Calculated properties

Within DD-PBE0 on HSE06 geometries, N on O's site next to a vacancy of O in ZrSiO4 (I41/amd) (charge +2, spin 1/2, about Cs symmetry, nucleus: Si with 3 O at 1.63 Å and 1 N at 1.77 Å, 1.77 Å from the atom with the most spin) is found to have a net spin on the atom (in its Voronoi cell) of 0.013 electrons.